Computed values

## orthorhombic Hf2Co5B4 (Fmmm, #69)
DFT-r2SCAN results
mean Bader basin volume V_Bader of Hf: 12.4 Å^3
mean Bader basin volume V_Bader of Co: 11.0 Å^3
mean Bader basin volume V_Bader of B: 8.3 Å^3

## monoclinic NaErO2 (C2/c, #15)
DFT-r2SCAN results
mean Bader basin volume V_Bader of Na: 8.1 Å^3
mean Bader basin volume V_Bader of Er: 12.8 Å^3
mean Bader basin volume V_Bader of O: 15.8 Å^3

## B11 TiAu
DFT-r2SCAN results
mean Bader basin volume V_Bader of Ti: 12.4 Å^3
mean Bader basin volume V_Bader of Au: 21.3 Å^3

## orthorhombic Ba2Au3Bi5 (Ibam, #72)
r²SCAN+rVV10 results
mean Bader basin volume V_Bader of Ba: 29.6 Å^3
mean Bader basin volume V_Bader of Au: 28.6 Å^3
mean Bader basin volume V_Bader of Bi: 32.5 Å^3

## rhombohedral SrPtZn2 (R3m, #160)
DFT-r2SCAN results
mean Bader basin volume V_Bader of Sr: 21.4 Å^3
mean Bader basin volume V_Bader of Pt: 30.0 Å^3
mean Bader basin volume V_Bader of Zn: 19.3 Å^3

## rhombohedral YNb2Ni9 (R-3m, #166)
DFT-r2SCAN results
mean Bader basin volume V_Bader of Y: 13.6 Å^3
mean Bader basin volume V_Bader of Nb: 14.4 Å^3
mean Bader basin volume V_Bader of Ni: 12.5 Å^3

## Sr5CaAs4 (Immm)
r²SCAN+rVV10 results
mean Bader basin volume V_Bader of Sr: 23.9 Å^3
mean Bader basin volume V_Bader of Ca: 16.6 Å^3
mean Bader basin volume V_Bader of As: 53.2 Å^3

## tetragonal BaPd2Bi2 (P4/nmm, #129)
r²SCAN+rVV10 results
mean Bader basin volume V_Bader of Ba: 27.1 Å^3
mean Bader basin volume V_Bader of Pd: 23.3 Å^3
mean Bader basin volume V_Bader of Bi: 28.3 Å^3

## NbZn15 (P-6m2)
DFT-r2SCAN results
mean Bader basin volume V_Bader of Nb: 16.0 Å^3
mean Bader basin volume V_Bader of Zn: 14.4 Å^3

## Na3Tb2BiS6 (C2/m)
DFT-r2SCAN results
mean Bader basin volume V_Bader of Na: 9.4 Å^3
mean Bader basin volume V_Bader of Tb: 16.1 Å^3
mean Bader basin volume V_Bader of Bi: 21.4 Å^3
mean Bader basin volume V_Bader of S: 32.7 Å^3

## tetragonal Ca3Fe2Hf2SiO12 (I4_1/acd, #142)
r²SCAN+U results
mean Bader basin volume V_Bader of Ca: 11.6 Å^3
mean Bader basin volume V_Bader of Fe: 9.6 Å^3
mean Bader basin volume V_Bader of Hf: 9.8 Å^3
mean Bader basin volume V_Bader of Si: 2.9 Å^3
mean Bader basin volume V_Bader of O: 14.4 Å^3

## MnInHfS3 (Cmcm)
DFT-r2SCAN results
mean Bader basin volume V_Bader of Mn: 12.3 Å^3
mean Bader basin volume V_Bader of In: 25.9 Å^3
mean Bader basin volume V_Bader of Hf: 12.4 Å^3
mean Bader basin volume V_Bader of S: 25.0 Å^3